First-principles data

formula; space group; case; theory; remark; result
Fe4PtPd; #216; +1% uniaxial deformation along [001]; EAM (force field); -; "energy relative to the unstrained structure 0.750 meV/atom; uniaxial stress (+ tensile, − compressive) 1.937 GPa"
UAl3; Pm-3m; +2.25% uniaxial strain along [001]; SevenNet-0 (machine-learned potential); not the ground state; "energy relative to the unstrained structure 2.370 meV/atom; uniaxial stress (+ tensile, − compressive) 1.767 GPa"
Ge6S3Se2Te; Cm; -2.4% biaxial strain in the (001) plane; PBEsol; -; "energy relative to the unstrained structure 9.522 meV/atom; avg. in-plane stress (+ = tension) -2.706 GPa"
scheelite-type YVO4; I41/a; -3% uniaxial strain along [001]; r²SCAN; -; "energy relative to the unstrained structure 6.147 meV/atom; uniaxial stress (+ tensile, − compressive) -5.464 GPa"
Cd3CaO4; #65; biaxial ε∥ = +0.5%, (001) plane; r²SCAN; -; "energy relative to the unstrained structure 0.389 meV/atom; avg. in-plane stress (+ = tension) 1.113 GPa"
K2TiN2; #164; biaxial ε∥ = +2.4%, (0001) plane; PET-OMat-S (machine-learned potential); -; "energy relative to the unstrained structure 10.96 meV/atom; avg. in-plane stress (+ = tension) 3.654 GPa"
CaLaPd2As2; #164; biaxial ε∥ = -2.25%, (0001) plane; SevenNet-l3i5 (machine-learned potential); -; "energy relative to the unstrained structure 11.31 meV/atom; avg. in-plane stress (+ = tension) -3.649 GPa"
C3H3BrN2O3; P21/m; +0.5% biaxial strain in the (100) plane; r²SCAN+D3(BJ); -; "energy relative to the unstrained structure 0.052 meV/atom; avg. in-plane stress (+ = tension) 0.152 GPa"